DFT results

- one adsorbed nickel atom at a step with a triangular microfacet (B type) on the (0001) surface of zinc: transition-state theory on PBEsol (remark: the same calculation in r2SCAN+rVV10 missed its lab check on barriers; the adatom is metastable, as it's lower once it enters or rearranges the surface; the prefactor is assumed, and may be tenfold off) k_edge per path for hopping along the step foot (T = 25 °C) 3.3e+09 s⁻¹, k_edge per path for hopping along the step foot (T = 100 °C) 1.9e+10 s⁻¹, k_edge per path for hopping along the step foot (T = 250 °C) 1.5e+11 s⁻¹, k_edge per path for hopping along the step foot (T = 400 °C) 4.9e+11 s⁻¹
- one adsorbed titanium atom at a step with a triangular microfacet (B type) on the (0001) surface of cobalt: transition-state theory on RPBE (remark: the same calculation in r2SCAN+rVV10 missed its lab check on barriers; the search for paths was incomplete; only a scale, as the barrier is under 3 kT) k_edge per path for hopping along the step foot (T = 250 °C) 2.1e+11 s⁻¹, k_edge per path for hopping along the step foot (T = 400 °C) 3.4e+11 s⁻¹
- one adsorbed iridium atom at a step with a triangular microfacet (B type) on the (111) surface of gold: transition-state theory on PBEsol with r²SCAN+rVV10's prefactor (remark: the same calculation in r2SCAN+rVV10 missed its lab check on barriers; the adatom is metastable, as it's lower once it enters or rearranges the surface; functionals disagree on its spin; the prefactor is assumed, and may be tenfold off) k_edge per path for hopping along the step foot (T = 25 °C) 84 s⁻¹, k_edge per path for hopping along the step foot (T = 100 °C) 10000 s⁻¹, k_edge per path for hopping along the step foot (T = 250 °C) 2.5e+06 s⁻¹, k_edge per path for hopping along the step foot (T = 400 °C) 5.2e+07 s⁻¹
- one adsorbed niobium atom at a step with a triangular microfacet (B type) on the (0001) surface of ruthenium: transition-state theory on PBEsol (remark: the same calculation in r2SCAN+rVV10 missed its lab check on barriers) k_edge per path for hopping along the step foot (T = 25 °C) 1500 s⁻¹, k_edge per path for hopping along the step foot (T = 100 °C) 100000 s⁻¹, k_edge per path for hopping along the step foot (T = 250 °C) 1.3e+07 s⁻¹, k_edge per path for hopping along the step foot (T = 400 °C) 1.9e+08 s⁻¹
- one Sn adatom at the A step of Re(0001), the step with a square microfacet: transition-state theory on RPBE with r²SCAN+rVV10's prefactor (remark: the same calculation in r2SCAN+rVV10 missed its lab check on barriers) k_edge per path for hopping along the step foot (T = 25 °C) 2100 s⁻¹, k_edge per path for hopping along the step foot (T = 100 °C) 140000 s⁻¹, k_edge per path for hopping along the step foot (T = 250 °C) 1.7e+07 s⁻¹, k_edge per path for hopping along the step foot (T = 400 °C) 2.5e+08 s⁻¹
- lone Ru adatom at a step of Ag(100) whose edge runs along a close-packed row: transition-state theory on PBEsol with r²SCAN+rVV10's prefactor (remark: the same calculation in r2SCAN+rVV10 missed its lab check on barriers; the adatom is metastable, as it's lower once it enters or rearranges the surface) k_edge per path for hopping along the step foot (T = 25 °C) 1500 s⁻¹, k_edge per path for hopping along the step foot (T = 100 °C) 110000 s⁻¹, k_edge per path for hopping along the step foot (T = 250 °C) 1.6e+07 s⁻¹, k_edge per path for hopping along the step foot (T = 400 °C) 2.5e+08 s⁻¹